Simulation summary

Compound  Space group  Case  Method  Remark  Result
amorphous In-Zn-O with In:Zn = 1:1  -  Zn atom (neighbours O at 1.85, 1.87 and 1.97 Å; nearest metal Zn at 2.98 Å; 2.33 Å from the defect) at an O vacancy (charge +2; the missing O was bonded to 2 In and 2 Zn; nearest metals Zn at 2.3 Å, In at 2.5 Å, In at 2.7 Å, Zn at 3.1 Å and Zn at 3.2 Å)  LAK ΔSCF on r²SCAN geometries  not checked against measurements; a learned potential made the glass; without the cell's charged background, about 0.2 eV higher per unit of positive charge  Zn 2p binding energy relative to the average for zinc in the defect-free film 0.87 eV
a-InGaZnO4  -  Zn atom (neighbours O at 1.96, 2.08 and 2.12 Å; H at 1.62 Å; nearest metal Zn at 2.88 Å; 1.62 Å from the defect) at an O vacancy holding one H (charge -1; as H on metal; the missing O was bonded to 1 In, 1 Ga and 1 Zn; nearest metals Ga at 1.4 Å, In at 1.7 Å, Zn at 2.2 Å, Zn at 3.3 Å and In at 3.5 Å)  r²SCAN ΔSCF  not checked against measurements; a learned potential made the glass; metals trap two of the electrons, and in HSE06 such forms are almost never as stable as charge +1; without the cell's charged background, about 0.2 eV higher per unit of positive charge  Zn 2p binding energy relative to the average for zinc in the defect-free film 0.04 eV
amorphous In-Zn oxide (In:Zn = 1:3)  -  metal atom (of those within 4 Å) whose 1s level changes most at interstitial H (charge +1)  r²SCAN ΔSCF  not checked against measurements; a learned potential made the glass; without the cell's charged background, about 0.2 eV higher per unit of positive charge; some sites include a lasting rearrangement of the glass  Zn 2p core-level shift (CLS) averaged over 15 Zn sites and referenced to the mean Zn binding energy in the defect-free film 0.20 eV; minimum Zn 2p core-level shift (CLS) across 15 Zn sites, referenced to the mean Zn binding energy in the defect-free film -0.33 eV; highest zinc 2p binding-energy shift among the 15 sites occupied by zinc, with that element's mean in the defect-free film taken as zero 0.96 eV
amorphous multicomponent oxide with In, Ga and Zn cations in a mole ratio of 3:1:1  -  Zn atom (neighbours O at 1.90, 1.97, 2.00, 2.17 and 2.40 Å; nearest metal Zn at 2.92 Å), melt-quench model no. 4, without defects  LAK ΔSCF on r²SCAN geometries  not checked against measurements; a learned potential made the glass  Zn 2p binding energy relative to the average for zinc in the defect-free film -0.31 eV
amorphous In-Ga-Zn oxide (In:Ga:Zn = 5:1:3)  -  Zn atom (with a share of the trapped electrons; neighbours O at 2.03, 2.03 and 2.07 Å; nearest metal In at 2.62 Å; 2.39 Å from the defect) at interstitial H (charge -1; as a hydroxyl; nearest metals Zn at 2.4 Å, In at 2.6 Å, Zn at 2.6 Å, In at 2.7 Å and Zn at 2.9 Å)  HSE06 ΔSCF on r²SCAN geometries  not checked against measurements; a learned potential made the glass; it may ionize in a larger cell; metals trap two of the electrons, and in HSE06 such forms are almost never as stable as charge +1; includes a lasting rearrangement of the glass; without the cell's charged background, about 0.2 eV higher per unit of positive charge  Zn 2p binding energy relative to the average for zinc in the defect-free film 0.06 eV
amorphous Ga-Zn-O with Ga:Zn = 1:5  -  Zn atom (neighbours O at 1.94, 2.10 and 2.13 Å; H at 1.68 Å; nearest metal Zn at 2.71 Å; 1.68 Å from the defect) at interstitial H (charge -1; as H on metal; nearest metals Zn at 1.7 Å, Zn at 2.0 Å, Zn at 2.2 Å, Zn at 3.0 Å and Ga at 3.2 Å)  LAK ΔSCF on r²SCAN geometries  not checked against measurements; a learned potential made the glass; usually not the lowest form at this charge; without the cell's charged background, about 0.2 eV higher per unit of positive charge  Zn 2p binding energy relative to the average for zinc in the defect-free film 0.03 eV
amorphous multicomponent oxide with In, Ga and Zn cations in a mole ratio of 4:1:1  -  Zn atom (neighbours O at 1.94, 1.97, 1.99, 2.18 and 2.34 Å; nearest metal In at 3.12 Å), melt-quench model no. 4, without defects  LAK ΔSCF on r²SCAN geometries  not checked against measurements; a learned potential made the glass  Zn 2p binding energy relative to the average for zinc in the defect-free film -0.17 eV
amorphous In-Ga-Zn oxide (In:Ga:Zn = 2:1:3)  -  Zn atom (neighbours O at 2.00, 2.01 and 2.08 Å; H at 1.58 Å; nearest metal Zn at 3.08 Å; 1.58 Å from the defect) at interstitial H (charge -1; as H on metal; nearest metals Zn at 1.6 Å, Zn at 1.9 Å, Zn at 2.8 Å, Zn at 3.0 Å and In at 3.1 Å)  HSE06 ΔSCF on r²SCAN geometries  not checked against measurements; a learned potential made the glass; the structure isn't a minimum in HSE06; usually not the lowest form at this charge; without the cell's charged background, about 0.2 eV higher per unit of positive charge  Zn 2p binding energy relative to the average for zinc in the defect-free film 0.64 eV
amorphous InGaZn4O7 with an amorphous Al2O3 overlayer  -  Zn atom (bonded to 3 O at 1.86 to 1.94 Å; 3.4 Å from the defect's centre; 1.8 Å into the amorphous InGaZn4O7 from the interface) at an O vacancy with 2 N in place of 2 O beside it (charge +2; 1.2 Å into the amorphous Al2O3 from the interface) in a stack  HSE06 ΔSCF  atoms' shifts narrowly missed their lab check; one small model of the interface; includes a wider rearrangement of the stack  Zn 2p XPS peak shift toward higher binding energy from the average position inside the amorphous InGaZn4O7 before the defect is introduced 0.77 eV
amorphous In-Zn-O with In:Zn = 1:5  -  Zn atom (with a share of the trapped electrons; neighbours O at 1.91, 2.02 and 2.07 Å; nearest metal Zn at 2.58 Å; 1.79 Å from the defect) at an O vacancy (charge 0; the missing O was bonded to 1 In and 3 Zn; nearest metals Zn at 1.7 Å, Zn at 1.8 Å, Zn at 2.1 Å, In at 2.2 Å and Zn at 2.9 Å)  HSE06 ΔSCF on r²SCAN geometries  not checked against measurements; a learned potential made the glass; it may ionize in a larger cell  Zn 2p binding energy relative to the average for zinc in the defect-free film -0.43 eV
amorphous multicomponent oxide with In, Ga and Zn cations in a mole ratio of 2:1:1  -  Zn atom (neighbours O at 1.96, 2.00, 2.07, 2.14 and 2.15 Å; nearest metal In at 2.96 Å; 2.23 Å from the defect) at an O vacancy (charge +2; the missing O was bonded to 2 In, 1 Ga and 1 Zn; nearest metals Zn at 2.2 Å, Ga at 2.4 Å, In at 2.4 Å, In at 2.6 Å and Zn at 3.5 Å)  LAK ΔSCF on r²SCAN geometries  not checked against measurements; a learned potential made the glass; without the cell's charged background, about 0.2 eV higher per unit of positive charge  Zn 2p binding energy relative to the average for zinc in the defect-free film 0.23 eV
amorphous multicomponent oxide with In, Ga and Zn cations in a mole ratio of 1:2:1  -  Zn atom (neighbours O at 1.94, 2.01, 2.05 and 2.06 Å; nearest metal Zn at 2.99 Å), melt-quench model no. 2, without defects  HSE06 ΔSCF on r²SCAN geometries  not checked against measurements; a learned potential made the glass  Zn 2p binding energy relative to the average for zinc in the defect-free film 0.21 eV
amorphous multicomponent oxide with In, Ga and Zn cations in a mole ratio of 3:1:2  -  Zn atom (neighbours O at 1.94, 1.96 and 2.00 Å; H at 1.68 Å; nearest metal Zn at 3.06 Å; 1.68 Å from the defect) at an O vacancy holding one H (charge +1; as H on metal; the missing O was bonded to 3 In and 1 Zn; nearest metals Zn at 1.7 Å, In at 2.2 Å, In at 2.5 Å, In at 2.6 Å and In at 3.4 Å)  LAK ΔSCF on r²SCAN geometries  not checked against measurements; a learned potential made the glass; includes a lasting rearrangement of the glass; without the cell's charged background, about 0.2 eV higher per unit of positive charge  Zn 2p binding energy relative to the average for zinc in the defect-free film 0.40 eV
amorphous multicomponent oxide with In, Ga and Zn cations in a mole ratio of 1:1:4  -  Zn atom (neighbours O at 2.02, 2.04, 2.08, 2.13, 2.35 and 2.36 Å; nearest metal Zn at 2.71 Å; 2.47 Å from the defect) at interstitial H (charge +1; as a hydroxyl; nearest metals Zn at 2.4 Å, Zn at 2.4 Å, Zn at 2.5 Å, Zn at 2.7 Å and Zn at 2.8 Å)  HSE06 ΔSCF on r²SCAN geometries  not checked against measurements; a learned potential made the glass; without the cell's charged background, about 0.2 eV higher per unit of positive charge  Zn 2p binding energy relative to the average for zinc in the defect-free film -0.40 eV
amorphous In-Ga-Zn oxide (In:Ga:Zn = 1:1:2)  -  Zn atom (with a share of the trapped electrons; neighbours O at 1.93, 2.01 and 2.04 Å; nearest metal Zn at 2.47 Å; 2.51 Å from the defect) at interstitial H (charge -1; as a hydroxyl; nearest metals Ga at 2.3 Å, Zn at 2.4 Å, Zn at 2.5 Å, Ga at 2.6 Å and In at 2.8 Å)  LAK ΔSCF on r²SCAN geometries  not checked against measurements; a learned potential made the glass; metals trap two of the electrons, and in HSE06 such forms are almost never as stable as charge +1; includes a lasting rearrangement of the glass; without the cell's charged background, about 0.2 eV higher per unit of positive charge  Zn 2p binding energy relative to the average for zinc in the defect-free film -0.06 eV
wurtzite ZnO  -  N at the O position, charge -1, atom: Zn with 1 N at 1.91 Å and 3 O at 2.01 to 2.02 Å, 1.9 Å from the defect  HSE06 ΔSCF on r²SCAN geometries  such values missed their lab check, which had only other elements  Zn 2p core-level shift relative to the perfect crystal -1.06 eV
amorphous Ga-Zn-O with Ga:Zn = 1:2  -  metal with a share of the trapped electrons at an O vacancy (charge 0)  LAK ΔSCF on r²SCAN geometries  not checked against measurements; a learned potential made the glass  Zn 2p core-level shift (CLS) averaged over 4 Zn sites and referenced to the mean Zn binding energy in the defect-free film -0.06 eV; minimum Zn 2p core-level shift (CLS) across 4 Zn sites, referenced to the mean Zn binding energy in the defect-free film -0.39 eV; highest zinc 2p binding-energy shift among the 4 sites occupied by zinc, with that element's mean in the defect-free film taken as zero 0.37 eV; 1σ of the Zn 2p CLS (N = 4 sites with Zn as that atom) 0.34 eV
amorphous multicomponent oxide with In, Ga and Zn cations in a mole ratio of 1:3:6  -  Zn atom (neighbours O at 1.97, 2.08 and 2.09 Å; H at 1.56 Å; nearest metal Ga at 2.97 Å; 1.56 Å from the defect) at interstitial H (charge -1; as H on metal; nearest metals Zn at 1.6 Å, Ga at 2.4 Å, Zn at 2.8 Å, Zn at 2.9 Å and Zn at 3.0 Å)  HSE06 ΔSCF on r²SCAN geometries  not checked against measurements; a learned potential made the glass; usually not the lowest form at this charge; without the cell's charged background, about 0.2 eV higher per unit of positive charge  Zn 2p binding energy relative to the average for zinc in the defect-free film -0.03 eV
amorphous multicomponent oxide with In, Ga and Zn cations in a mole ratio of 4:2:3  -  Zn atom (neighbours O at 1.91, 1.96, 1.99 and 2.02 Å; nearest metal Zn at 3.07 Å; 2.67 Å from the defect) at interstitial H (charge +1; as a hydroxyl; nearest metals Zn at 2.5 Å, Zn at 2.7 Å, Zn at 2.8 Å, In at 2.9 Å and Ga at 3.6 Å)  r²SCAN ΔSCF  not checked against measurements; a learned potential made the glass; without the cell's charged background, about 0.2 eV higher per unit of positive charge  Zn 2p binding energy relative to the average for zinc in the defect-free film 0.41 eV
amorphous multicomponent oxide with In, Ga and Zn cations in a mole ratio of 2:1:2  -  Zn atom (neighbours O at 1.92, 1.94, 1.99 and 2.10 Å; nearest metal In at 3.04 Å; 2.48 Å from the defect) at interstitial H (charge +1; as a hydroxyl; nearest metals Zn at 2.5 Å, Zn at 2.6 Å, In at 2.8 Å, Zn at 2.9 Å and Zn at 3.0 Å)  HSE06 ΔSCF on r²SCAN geometries  not checked against measurements; a learned potential made the glass; without the cell's charged background, about 0.2 eV higher per unit of positive charge  Zn 2p binding energy relative to the average for zinc in the defect-free film 0.24 eV
diamond cubic Si  Fd-3m  Zn on Si's site next to interstitial Na, charge -1, atom: Zn with 4 Si at 2.28 to 2.45 Å and 1 Na at 2.46 Å, part of the defect  r²SCAN ΔSCF  such values missed their lab check, which had only other elements; one k-point can split like atoms by about 0.3 eV  Zn 2p core-level binding energy shift relative to substitutional Zn on the Si site in charge state -2 0.49 eV; initial-state contribution to the Zn 2p core-level shift relative to substitutional Zn on the Si site in charge state -2 0.34 eV; final-state contribution to the Zn 2p core-level shift relative to Zn on the Si site in charge state -2 0.15 eV